{"formula": "LaFe2Al8", "sg": "Pbam", "case": "(110) surface, ending in half a plane of Al over Al", "xc": "r2SCAN", "work function Φ [eV]": 4.01}
{"formula": "SrPtAuSn2 (001) surface", "sg": "P4/nmm", "case": "Pt termination above 2 Sn", "xc": "r2SCAN", "work function Φ [eV]": 4.83}
{"formula": "TiAl3-type NbGa3 (001) surface", "case": "NbGa termination above 2 Ga", "xc": "r2SCAN", "work function Φ [eV]": 4.35}
{"formula": "ZrNiGa (0001) surface", "sg": "P-62m", "case": "Zr3Ni termination above Ni2Ga3", "xc": "r2SCAN", "work function Φ [eV]": 3.49}
{"formula": "SrAu2Ga2", "sg": "P4/nmm", "case": "(112) surface, ending in AuGa over Sr2Au2Ga2", "xc": "r2SCAN", "work function Φ [eV]": 3.60}
{"formula": "Y4PdAu3 (001) surface", "sg": "Pmm2", "case": "Y termination above Au and Pd", "xc": "r2SCAN", "work function Φ [eV]": 3.11}
{"formula": "ordered Hf0.25Ti0.75N (010) surface", "sg": "Cmmm", "case": "Ti2N2 termination above HfTiN2", "xc": "r2SCAN", "work function Φ [eV]": 2.78}
{"formula": "Y3Cu4Ge4", "sg": "Immm", "case": "(001) surface, ending in Y over 2 Cu", "xc": "r2SCAN", "work function Φ [eV]": 2.76}
{"formula": "V3As2", "sg": "P4/m", "case": "(210) surface, ending in V over 2 V and VAs2", "xc": "r2SCAN", "work function Φ [eV]": 3.78}
{"formula": "TiAu (001) surface", "sg": "P4/mmm", "case": "Ti termination above Au", "xc": "r2SCAN", "work function Φ [eV]": 3.74}
{"formula": "Sc3IrZn3Ge2", "sg": "P-62m", "case": "(11-20) surface, ending in 2 Zn over IrGe2", "xc": "r2SCAN", "work function Φ [eV]": 4.54}
{"formula": "ordered HgTe0.2Se0.8 (10-11) surface", "sg": "P3m1", "case": "Se termination above Hg, Se and Hg", "xc": "r2SCAN+rVV10", "work function Φ [eV]": 4.62}
{"formula": "YPdZn", "sg": "Pnma", "case": "(001) surface, ending in Y over Pd", "xc": "r2SCAN", "work function Φ [eV]": 3.04}
{"formula": "ScNi2Si2 (101) surface", "sg": "I4/mmm", "case": "half a plane of Sc termination above Ni", "xc": "r2SCAN", "work function Φ [eV]": 3.78}
{"formula": "DyAu3Al7", "sg": "R-3c", "case": "(10-11) surface, ending in Al over Al and AuAl", "xc": "r2SCAN", "work function Φ [eV]": 4.37}
{"formula": "Y3C4 (001) surface", "sg": "P4/mnc", "case": "C termination above Y5C4", "xc": "r2SCAN", "work function Φ [eV]": 3.40}
{"formula": "Ta6Zn7", "sg": "R-3m", "case": "(01-12) surface, ending in TaZn2 over Ta", "xc": "r2SCAN", "work function Φ [eV]": 4.29}
{"formula": "EuCo2Al9 (10-10) surface", "sg": "P6/mmm", "case": "2 Al termination above Co", "xc": "r2SCAN", "work function Φ [eV]": 4.13}
{"formula": "hexagonal Laves phase ZrV2 (10-10) surface", "case": "Zr2V termination above 2 V", "xc": "r2SCAN", "work function Φ [eV]": 3.73}
{"formula": "CuTiSn2S5 (010) surface", "sg": "Cmc21", "case": "Sn termination above S, S, TiS and Sn", "xc": "r2SCAN+rVV10", "work function Φ [eV]": 5.11}
{"formula": "TiTaC2 (100) surface", "sg": "P4/mmm", "case": "half a plane of TaC termination above TiC", "xc": "r2SCAN", "work function Φ [eV]": 3.61}
{"formula": "Ce2Sb (101) surface", "sg": "I4/mmm", "case": "Ce termination above Sb", "xc": "r2SCAN+rVV10", "work function Φ [eV]": 2.83}
{"formula": "Ag2CdGeO4", "sg": "I-4", "case": "(301) surface, ending in O over half a plane of O and Ag", "xc": "r2SCAN", "work function Φ [eV]": 6.23}
{"formula": "Chevrel-phase YbMo6S8 (10-11) surface", "case": "half a plane of Yb termination above S", "xc": "r2SCAN", "work function Φ [eV]": 4.84}